Computed values

Calculations on polar orthorhombic (Pca21) ZrO2 with Si on 3.12% of the cation sites and uncompensated vacancies on 1.56% of the O sites (stress-free, one quasi-random Zr31SiO63 cell, single domain, axis 1 the long one and 3 along the polarization as counted from fluorite) with DFT (PBEsol) (remark: not checked against measurements) yield an elastic constant C11 of 347 GPa, an elastic constant C22 of 366 GPa, an elastic constant C33 of 349 GPa, an elastic constant C23 of 127 GPa, an elastic constant C13 of 110 GPa and an elastic constant C12 of 142 GPa. Calculations on polar orthorhombic (Pca21) ZrO2 with Ta on 12.5% of the cation sites and compensating vacancies on 3.12% of the cation sites (stress-free, one quasi-random Zr27Ta4O64 cell, uniform polarization reversal through the tetragonal structure) with DFT (r2SCAN) (remark: not checked against measurements) yield a switching barrier of 38.4 meV per formula unit, an energy of the reversed state relative to the start, with the dopants left in place of 8.7 meV per formula unit and a spontaneous polarization (half the charge switched along c) of 52.5 μC/cm². Calculations on Pca2₁ ZrO2 with Zn on 3.12% and Mo on 3.12% of the cation sites (zero external stress, one Zr30ZnMoO64 SQS supercell, one domain, index 1 for the long axis and 3 for the polar axis, pointing along P relative to fluorite) with DFT (r2SCAN) (remark: not checked against measurements) yield a piezoelectric constant e33 of -2.18 C/m², a piezoelectric constant e31 of -3.60 C/m², a piezoelectric constant e32 of -2.69 C/m², a piezoelectric constant e15 of -0.46 C/m² and a piezoelectric constant e24 of 0.67 C/m². Calculations on surface decomposition of CH3CH2C* to CH3CHC* + H* on the Si termination of tetragonal-phase MoSi2(112) with harmonic transition-state theory on RPBE//rev-vdW-DF2 (remark: the surface itself rearranges) yield a log10 of the backward rate constant in s⁻¹ (300 °C, per site at unit coverages) of 5.2. Calculations on 3C-SiC (F-43m) containing 1.5×10²¹ cm⁻³ of substitutional N_C (3.12% of the C sublattice) (periodic charge-neutral doping, pristine r2SCAN lattice constants, SOC not included) with TASK on r2SCAN geometries (remark: not checked against measurements) yield a shift on doping of the lowest level into which the conduction band edge splits of -0.216 eV, a spectral weight of the lowest level into which the conduction band edge splits of 33 %, a shift on doping of the second-lowest level into which the conduction band edge splits of -0.035 eV and a spectral weight of the second-lowest level into which the conduction band edge splits of 67 %. With ωB97M-V/SMD//B3LYP-D4 with 12 explicit outer waters, we obtain for the aqueous equilibrium [NbO(OH)4(H2O)]⁻ + C6H8O7 ⇌ [Nb(C6H5O7)(OH)3]⁻ + 3 H2O (ligand, in any protonation state: citrate) (remark: not checked against measurements, and ωB97M-V/SMD's mean absolute error on binding constants is 1.8 log units) a log10 of the equilibrium constant at 25 °C of 10.4 and a standard Gibbs energy of reaction at 25 °C of -59.2 kJ/mol. Calculations on gaseous MoCp(CO)2 (name: dicarbonyl(cyclopentadienyl)molybdenum) with r2SCAN-D4//ωB97X-D3(BJ) (remark: not checked against measurements) yield a vertical electron affinity of 1.37 eV, an adiabatic electron affinity of 1.64 eV and an anion vertical detachment energy of 1.88 eV. Calculations on one In atom on defect-free freestanding single-layer 1H-MoTe2 with RPBE on r2SCAN+rVV10 geometries (remark: not checked against measurements) yield a barrier to pass through the sheet from where it lands of 3.34 eV. With RPBE ΔSCF on r2SCAN+rVV10 geometries, we obtain for a C atom (bonded to 3 H and C; one of 2 alike) of gaseous isopropanol (iPrOH) (molecule in vacuo) a core-level C 1s binding energy (from the vacuum level, calibrated to one measured line) of 290.53 eV and a core-level C 1s binding-energy shift (relative to C bonded to 4 H in gaseous CH4) of -0.31 eV. With a mean-field microkinetic model on r2SCAN+rVV10//rev-vdW-DF2 (worse than guessing on published processes), we obtain for thermal-mode ALD of Mo3Si, step 1 Mo(C6H6)2, step 2 SiHCl3, step 3 H2, on the Si-terminated Mo3Si(110) growth surface (doses: 10 Pa for 2 s then 100 Pa for 10 s then 100 Pa for 10 s, with 5 s purges) (remark: this model missed its lab check; the model has no sink for the precursor's carbon, so any that stays limits growth; some by-products' volatility is assumed; no growth of Mo3Si, with solid SiC favoured; that may be false, as this functional puts deposition too far uphill; the lack of growth may be false, as a ligand can't leave in the model) a net Mo growth per cycle (100 °C) of 0.00 atoms/nm², a net Si growth per cycle (100 °C) of 0.00 atoms/nm², a net Mo growth per cycle (200 °C) of 0.00 atoms/nm² and a net Si growth per cycle (200 °C) of 0.00 atoms/nm². With rev-vdW-DF2, we obtain for O-precovered Ru(0001) (7.9 O per nm²) with adsorbed H2 (1.02 nm² surface supercell) a net Bader charge on the adsorbate of 0.03 e, a work function change on adsorption of -0.10 eV and a highest harmonic wavenumber of the adsorbate of 2969 cm-1. Calculations on AsH3 on α-cristobalite SiO2(101) with 4.9 single silanols per nm² (coverage 0.61 × 10¹⁴ cm⁻², molecular state) with r2SCAN+rVV10 (remark: this method missed its lab check) yield an adsorption energy (negative if bound) of -0.29 eV. With scalar-relativistic MP2, we obtain for a neutral Mo atom interacting with a neutral W atom in vacuum (lowest state found, E(AB) − E(A) − E(B)) (remark: not checked against measurements; lacks spin-orbit coupling, which matters here; less sure, as one determinant describes the pair poorly; far from CCSD(T), as second order isn't enough) an interaction energy (1.4 Å apart) of 18.69 eV and an interaction energy (1.5 Å apart) of 6.714 eV. With RPBE-D3//r2SCAN+rVV10, we obtain for SiMe3Cl adsorbed on bare α-MoO3(010) (coverage 0.77 per nm², reacted: split into SiC2H6Cl (on O) and CH3O (with O from the surface, unbound), 1 Si-C bond opened) (remark: not checked against measurements; other products may be lower) a reactive adsorption energy from the gas (negative if exothermic) of -0.07 eV. With ωB97M-V//ωB97X-D3(BJ), we obtain for the gas-phase dissociation Sc(MeCp)2 → Sc(MeCp) + MeCp (remark: not checked against measurements) a bond dissociation energy at 0 K of 4.49 eV. Calculations on HfCl4 adsorbed on a full inhibitor layer of trimethoxy(phenyl)silane (bound by SiPh(OMe)3 + H* → SiC8H11O2* + CH4O; 2.5 per nm²), less one molecule per cell, on amorphous HfO2 with 6.7×10¹⁴ OH/cm² (1.19 nm² surface unit cell) with ωB97M-V//r2SCAN+rVV10 (remark: not checked against measurements; includes a rearrangement of the surface; one patch of a glass that a learned potential made; the reference layer relaxed to a lower form) yield a molecular adsorption energy (negative if bound) of -2.80 eV. Calculations on MgCu4In in F-43m with r2SCAN + Boltzmann transport (remark: this method missed its lab check) yield a phonon-limited resistivity at 295 K of 8.82 μΩ cm, a phonon-limited resistivity at 373 K of 11.3 μΩ cm and a phonon-limited resistivity at 673 K of 20.3 μΩ cm. Calculations on the point defect Si_{O} in B-Ta2O5 in C2/c (Wyckoff position 4e, coordinated by 2 Ta at 1.91 Å on average) with DFT (r2SCAN) yield a unpaired electrons (charge +1) of 1. With HSE06 on r2SCAN geometries, we obtain for an In atom (bonded to 6 O; 3.46 Å from the defect) at an O vacancy holding one H (charge +1; as H on metal; the missing O was bonded to 3 In; nearest metals In at 1.8 Å, In at 2.1 Å, In at 3.5 Å, In at 3.6 Å and In at 3.6 Å) in amorphous In-Zn oxide (In:Zn = 2:1) (remark: such values missed their lab check, which had only other elements; a learned potential made the glass; includes a lasting rearrangement of the glass) a quadrupole coupling C_Q of ¹¹⁵In of -267 MHz. Calculations on an N dangling bond (backed by three Ga) with added H near the interface of SiO2 on the polar faces of GaN (1.1 Å deep in GaN, interface 2, N-face (000-1) GaN/SiO2) with DFT (r2SCAN) (remark: one site in one model; shallow levels aren't counted; a lower structure may be missing) yield a stable charge across the gap of GaN of 0.00 e. With DFT (PBEsol), we obtain for Hf0.5Zr0.5O2, tetragonal, S.G. P42/nmc, 6.25% of cation sites occupied by Ge (εxx = εyy = -1% referred to the polar phase's (001) plane, this phase's own lowest-energy orientation, one SQS realization, Hf15Zr15Ge2O64) (remark: not checked against measurements) a shortest edge of the pseudocubic cell of 4.964 Å, a middle edge of the pseudocubic cell of 5.073 Å and a longest edge of the pseudocubic cell of 5.214 Å. With RPBE+D4, we obtain for C at the coincidence interface of Ir(111) with two sheets of graphene (one solute atom per 0.83 nm², matched at 13:16 surface cells, rotated by 13.9°, graphene strained by -0.5% and -0.5%) (remark: the same calculation in r2SCAN missed its lab check; an idealized interface, with no sites tried inside the graphene) a Rice-Wang change in the work of separation per solute atom (negative if embrittling) (solute on the Ir fracture surface) of -0.14 eV. Calculations on *CH2CHCH + *O → *CHCHCH + *OH on Ni(111) with harmonic transition-state theory on r2SCAN+rVV10//rev-vdW-DF2 (remark: the same calculation in rev-vdW-DF2 missed its lab check on barriers) yield a log10 of the forward rate constant in s⁻¹ (200 °C, per site at unit coverages) of 2.3, a log10 of the forward rate constant in s⁻¹ (300 °C, per site at unit coverages) of 4.2, a log10 of the forward rate constant in s⁻¹ (400 °C, per site at unit coverages) of 5.6 and a log10 of the backward rate constant in s⁻¹ (300 °C, per site at unit coverages) of 3.6. Calculations on a regular near-interface Si–Si bond in SiO2/Si(001) model 2 (1.9 Å into the Si from interface 1, at a site bonded to 2 O + 2 Si) with hybrid DFT (HSE06) (remark: one site in one model; one charge is only metastable; this method missed its lab check; includes rebonding) yield a mass-weighted displacement ΔQ between the charge states (+2/0) of 13.3 amu^½ Å. With r2SCAN+rVV10//rev-vdW-DF2, we obtain for the reaction Nb(N(CH3)2)5(g) + 2 SiH4(g) → NbSi2(s) + 5 CH3NCH2(g) + 13/2 H2(g) (remark: this method missed its lab check, putting depositions too far uphill) an electronic reaction energy of 5.30 eV, a reaction free energy with each gas at 1 bar (200 °C) of -1.32 eV, a reaction free energy with each gas at 1 bar (300 °C) of -2.50 eV and a reaction free energy with each gas at 1 bar (400 °C) of -3.69 eV. Calculations on gaseous Zn(NHtBu)2⁺ (doublet, cation of: bis(tert-butylamido)zinc) with ωB97X-D3(BJ) yield a Hirshfeld charge on the Zn atom of 0.62 e, a least positive Hirshfeld charge on one tert-butylamido ligand of -0.04 e, a most positive Hirshfeld charge on one tert-butylamido ligand of 0.42 e, a Hirshfeld spin population on the Zn atom of 0.01, a lowest Hirshfeld spin population on one tert-butylamido ligand of 0.11 and a highest Hirshfeld spin population on one tert-butylamido ligand of 0.88. With r2SCAN + T-matrix and Boltzmann transport, we obtain for Pd on In's site in bixbyite In2O3 in Ia-3 (S6-symmetric In site, charge +1, no free-carrier scattering, 1e20 defects/cm³) (remark: this method missed its lab check on dopants that give free carriers) a lattice thermal conductivity at 300 K (with only the defect's mass change) of 13.4 W/(m K). With ωB97M-V//ωB97X-D3(BJ), we obtain for the removal of one chlorine atom from an isolated NiHCl molecule to leave NiH (remark: not checked against measurements) a bond dissociation energy at 0 K of 3.38 eV. Calculations on Ir(111) with adsorbed BH2OC(CH3)(CHC(CH3)(O)) with detailed balance with unit sticking on rev-vdW-DF2 (remark: this method missed its lab check on binding energies; some starts fell apart, so it may be short-lived) yield a log10 of the desorption rate constant in s⁻¹ (200 °C) of -3.8, a log10 of the desorption rate constant in s⁻¹ (300 °C) of 0.2 and a log10 of the desorption rate constant in s⁻¹ (400 °C) of 2.9. With r2SCAN+rVV10, we obtain for Ga on Sn's site in free-standing monolayer 1T-SnSe2 (remark: one charge is never the lowest in HSE06 (negative U); such values missed their lab check) a transition level above valence band (+1/0) of 0.52 eV, a transition level below conduction band (+1/0) of 0.58 eV, a transition level relative to the vacuum level (+1/0) of -5.82 eV, a transition level above valence band (0/-1) of 0.39 eV, a transition level below conduction band (0/-1) of 0.72 eV and a transition level relative to the vacuum level (0/-1) of -5.95 eV. Calculations on the TaOF + O⁻ channel of DEA to gaseous TaO2F with PBE0-D3(BJ)//ωB97X-D3(BJ) (remark: not checked against measurements) yield a thermochemical threshold energy at 0 K of 5.31 eV. Calculations on a neutral Se atom interacting with a neutral Hf atom in vacuum (Φ = V/VC, with VC the bare-nucleus Coulomb repulsion, lowest electronic state found) with scalar-relativistic r2SCAN (remark: not checked against measurements) yield a screening function (0.35 Å apart) of 0.0837, a screening function (0.4 Å apart) of 0.0649, a screening function (0.45 Å apart) of 0.0513, a screening function (0.5 Å apart) of 0.0410, a screening function (0.6 Å apart) of 0.0260 and a screening function (0.7 Å apart) of 0.0167.